Computed values

When Sn5CdTe6 (space group C2/m) is calculated with r2SCAN meta-GGA, the ΔH_f is -0.28 eV/atom.